Computed values

When an adlayer of C6H6 on Ru(10-15) (1.69 nm² cell) is calculated with rev-vdW-DF2 (remark: not checked against measurements; at best metastable in rev-vdW-DF2; a forced packing, past saturation), the average adsorption energy per adsorbate at a coverage of 3.5 nm⁻² (negative if bound) is -1.20 eV. We ran optB88-vdW//rev-vdW-DF2 on CH3 on Ir(211) (surface cell area 1.09 nm²) and found that its average adsorption energy per adsorbate at a coverage of 10.1 nm⁻² (negative if bound) is -2.04 eV and its average adsorption energy per adsorbate at a coverage of 11.0 nm⁻² (negative if bound) is -1.90 eV.